Simulation summary

| Crystal | Symmetry | Case | Functional | Result |
|---|---|---|---|---|
| PtIn6 | P4/mmm | - | SevenNet-0 (machine-learned potential) | formation energy from the elements -0.19 eV atom⁻¹ |
| LaSnO | P4/nmm | - | r2SCAN+rVV10 | calculated electronic band gap 0.00 eV |
| KHg2InSe4 | I222 | shear strain of +1.5% between the [100] and [010] directions | r²SCAN | ΔE vs. the undeformed cell 0.302 meV/atom; shear stress 0.206 GPa |
| Hg3S2Se | Imm2 | - | GGA-PBEsol | min. optical phonon freq. at Γ (imag. as negative) 22.61 cm⁻¹ |
| alpha-MoB | - | (100) plane strained biaxially by +0.8% | OFR2 | mean density of states in a window of roughly ±0.2 eV centred on EF 0.341 states/eV per atom; ΔE vs. the undeformed cell 2.435 meV/atom; mean in-plane normal stress in the tension-positive convention 4.924 GPa |
| LiY2AuO2Te2 | P-4m2 | - | evGW0@r2SCAN | calculated electronic band gap 1.56 eV |
| Sn2Ge4SiC | Fmm2 | - | SevenNet-l3i5 (machine-learned potential) | polycrystalline shear wave velocity 2.081 km/s; Debye temperature ΘD from the average sound velocity 245.7 K |
| Sr2CaIn2As4 | C2/m | - | r²SCAN | calculated electronic band gap 0.57 eV |
| RhCu4 | C2/m | - | r²SCAN | volume 12.1 Å³/atom |
| Cu2HgGeS2Te2 | C2 | (010) plane strained biaxially by -2% | LDA | volume 22.4 Å³/atom |
| In2Ga2P3Sb | Amm2 | - | PET-MAD-S 1.6 (machine-learned potential) | Hill shear modulus 32.97 GPa; Young's modulus (Voigt–Reuss–Hill average) 84.04 GPa; ν (Hill average) 0.275; Vickers hardness (empirical model) 4.978 GPa; polycrystalline P-wave velocity 4.674 km/s; polycrystalline shear wave velocity 2.606 km/s |
| ZrTi3B2S2 | P3m1 | - | HSE12s | mean density of states in a window of roughly ±0.2 eV centred on EF 0.390 states/eV per atom |